Simulation summary

MgLi2GeS4 [No. 82], Sb substituting for Ge (Sb_Ge), on 1 of 5 sublattice sites
functional: PBEsol
net magnetic moment of the simulation cell (spin only): 1 Bohr magnetons
largest local spin magnetic moment μ_spin: 0.139 Bohr magnetons

Pt12FeHf3 [No. 123], neutral Pt-on-Hf antisite (Pt_Hf) (site 1 of 2), 32-atom supercell
functional: r2SCAN
remark: doubtful
net magnetic moment of the simulation cell (spin only): 10.8 Bohr magnetons

CoRhTi4 [No. 123], neutral Co-on-Ti antisite (Co_Ti) (next to 4 Co, 1 Rh and 9 Ti), 24-atom supercell
functional: optPBE-vdW
remark: doubtful
net magnetic moment of the simulation cell (spin only): 2.295 Bohr magnetons

HgCd3S2Te2 [No. 160], Bi substituting for Te (Bi_Te) (next to 1 Cd and 3 Hg), on 1 of 8 sublattice sites
functional: SCAN+rVV10
remark: doubtful: the moment doesn't fit the electron count, so bands are partly filled on this k-mesh
net magnetic moment of the simulation cell (spin only): 0.635 Bohr magnetons
largest local spin magnetic moment μ_spin: 0.095 Bohr magnetons